First-principles data

Calculations on MgBeGa (Pnma) with DFT (r2SCAN) yield a formation enthalpy of 0.01 eV atom⁻¹.
With r²SCAN+D4, we obtain for a (210)-oriented surface of GeSe (#58) a surface formation energy of 0.29 J m⁻².